Simulation summary

When MoTiZn4 (F-43m) is calculated with r2SCAN, the bulk modulus is 152 GPa. We ran r2SCAN on AuBa3NaO6 (R-3c) and found that its bulk modulus is 91 GPa. We ran r2SCAN on HfMn2Ge2 (I4/mmm) and found that its bulk modulus is 127 GPa. When Mg3Zn4Ga2 (C2/m) is calculated with r2SCAN, the bulk modulus is 64 GPa. We ran r2SCAN on O2SSm2 (P-3m1) and found that its bulk modulus is 122 GPa. When BaPt4As6 (C2/c) is calculated with r2SCAN, the bulk modulus is 124 GPa. When GeRu2Sc3 (P4/mmm) is calculated with r2SCAN, the bulk modulus is 132 GPa. We ran r2SCAN on Co5IrMo2 (Amm2) and found that its bulk modulus is 238 GPa.